Calculated properties

When 3C-SiC [F-43m] is calculated with DFT-PBEsol (remark: doubtful: it includes the strain energy of another functional's geometry), the energy difference ΔE with respect to the R3m phase is 1.38 meV atom⁻¹.